Simulation summary

Crystal; Space group; Method; Bulk modulus [GPa]
AgMg2GaTe4; I-42m, no. 121; PET-OMat-S (machine-learned potential); 37
RbKNaRhH6; P3m1; HSE; 14
Sc4PdAu3Ag4; Imm2, no. 44; GGA-PBEsol; 121
RaAg2Cl6; Immm, no. 71; r²SCAN; 34
RbNiBiF6; P3, no. 143; GGA-PBEsol; 19
HfZrMoIr; F-43m, no. 216; HSE; 199
NbRuCuAl; F-43m, no. 216; LDA; 215
Sr2ScSbO6; C2/m; PBE0-1/3; 166